{"compound": "TiNiCu2", "space_group": "P4/nmm", "method": "r²SCAN", "heat of formation [eV atom⁻¹]": -0.19}
{"compound": "Ca2Cu2Si", "space_group": "C2/c, no. 15", "method": "GGA-PBEsol", "heat of formation [eV atom⁻¹]": -0.32}
{"compound": "Ag6Al", "space_group": "R-3", "method": "MACE-MPA-0 (machine-learned potential)", "heat of formation [eV atom⁻¹]": -0.04}
{"compound": "KMgSbCl6", "space_group": "P312, no. 149", "method": "OFR2", "heat of formation [eV atom⁻¹]": -1.56}
{"compound": "Sr2InReO6", "space_group": "P21/c", "method": "r²SCAN", "heat of formation [eV atom⁻¹]": -2.39}
{"compound": "CaMg2CdTeSe3", "space_group": "Immm, no. 71", "method": "rMS-RPBEl", "heat of formation [eV atom⁻¹]": -1.07}
{"compound": "TiRu3Al2", "space_group": "P4/mmm, no. 123", "method": "GGA-PBEsol", "heat of formation [eV atom⁻¹]": -0.70}
{"compound": "Cs4NiO4", "space_group": "C2/m, no. 12", "method": "LDA", "remark": "doubtful: it includes the strain energy of another functional's geometry", "heat of formation [eV atom⁻¹]": -1.46}
{"compound": "L12 VRh3", "method": "GGA-PBEsol", "heat of formation [eV atom⁻¹]": -0.40}
{"compound": "CsCNSe", "space_group": "Pnma, no. 62", "method": "r²SCAN", "heat of formation [eV atom⁻¹]": -0.50}
{"compound": "MgSc3Ru2", "space_group": "P4/mmm, no. 123", "method": "vdW-DF2", "remark": "doubtful: it includes the strain energy of another functional's geometry", "heat of formation [eV atom⁻¹]": -0.54}
{"compound": "BaSrTl2I6", "space_group": "R3, no. 146", "method": "GGA-PBEsol", "heat of formation [eV atom⁻¹]": -1.44}
{"compound": "Nb3VSe8", "space_group": "Imm2, no. 44", "method": "rVV10", "heat of formation [eV atom⁻¹]": -0.75}
{"compound": "Zr4NiGa", "space_group": "P4/mcc", "method": "HSE", "remark": "doubtful: it includes the strain energy of another functional's geometry", "heat of formation [eV atom⁻¹]": -0.37}
{"compound": "Zn4SSePoTe", "space_group": "I-4", "method": "r²SCAN", "heat of formation [eV atom⁻¹]": -0.62}
{"compound": "N2SI2", "space_group": "P2_1/c, no. 14", "system": "2D sheet, layer count 1", "method": "r2SCAN+D3(BJ)", "heat of formation [eV atom⁻¹]": 0.55}
{"compound": "NiAu5Cu6", "space_group": "Cmmm, no. 65", "method": "MACE-MPA-0 (machine-learned potential)", "heat of formation [eV atom⁻¹]": -0.02}
{"compound": "Rb2ReBr6", "space_group": "Fm-3m", "method": "GGA-PBEsol", "remark": "not the ground state", "heat of formation [eV atom⁻¹]": -1.14}
{"compound": "Ti2NiAs", "space_group": "P2_1/m, no. 11", "method": "GGA-PBEsol", "heat of formation [eV atom⁻¹]": -0.74}
{"compound": "K2V2HF3Cl4", "space_group": "Fmmm", "method": "GGA-PBEsol", "heat of formation [eV atom⁻¹]": -1.88}
{"compound": "CuAgHgSiSe2Te2", "space_group": "Aem2, no. 39", "method": "GGA-PBEsol", "heat of formation [eV atom⁻¹]": -0.15}
{"compound": "ordered Ba0.5Sr0.5Hg2", "space_group": "F-43m, no. 216", "method": "PET-OMAD-S (machine-learned potential)", "heat of formation [eV atom⁻¹]": -0.46}
{"compound": "La2YSbP", "space_group": "Pmc2_1, no. 26", "method": "HSE", "remark": "doubtful: it includes the strain energy of another functional's geometry", "heat of formation [eV atom⁻¹]": -1.31}
{"compound": "Ge2TiSiO8", "space_group": "Pmmm, no. 47", "method": "r²SCAN", "heat of formation [eV atom⁻¹]": -2.46}
{"compound": "HfCuZn", "space_group": "P-62m, no. 189", "method": "HSE", "remark": "doubtful: it includes the strain energy of another functional's geometry", "heat of formation [eV atom⁻¹]": -0.19}
{"compound": "Hf2TaZr3GaBi2", "space_group": "Amm2, no. 38", "method": "GGA-PBEsol", "heat of formation [eV atom⁻¹]": -0.37}
{"compound": "InGaAl4Sb2As4", "space_group": "Cm, no. 8", "method": "GAM", "heat of formation [eV atom⁻¹]": 0.13}
{"compound": "La2MnNiO6", "space_group": "P21/c", "method": "HSE", "heat of formation [eV atom⁻¹]": -2.69}
{"compound": "VHfTaC3", "space_group": "I4mm, no. 107", "method": "r²SCAN", "heat of formation [eV atom⁻¹]": -0.74}
{"compound": "Sn2AsTe", "space_group": "R-3m, no. 166", "method": "MACE-MPA-0 (machine-learned potential)", "heat of formation [eV atom⁻¹]": -0.17}
{"compound": "Sc5SnBi4", "space_group": "I4/m, no. 87", "method": "r2SCAN+SOC", "remark": "doubtful: it includes the strain energy of another functional's geometry", "heat of formation [eV atom⁻¹]": -0.77}
{"compound": "Ni3ZnO7", "space_group": "R-3, no. 148", "method": "HSE", "heat of formation [eV atom⁻¹]": -0.85}